Computed values

GGA-PBEsol predicts that the Co_Sn defect in α-Sn (Fd-3m, no. 227) (1 in 32) has an energy of substitution of 1.9 eV.
rVV10 predicts that a two-dimensional crystal of GeS (P63mc, no. 186) (3 layers) has a cleaving energy of 0.7 J/m^2.